First-principles data

| Formula | Symmetry | Functional | K0 [GPa] | experiment |
|---|---|---|---|---|
| rock-salt PbSe | Fm-3m | DFT (PBE) | 47 | bulk modulus = 50 GPa |
| RuCo2NiSi8 | R3m | PET-OMat-S (machine-learned potential) | 150 | - |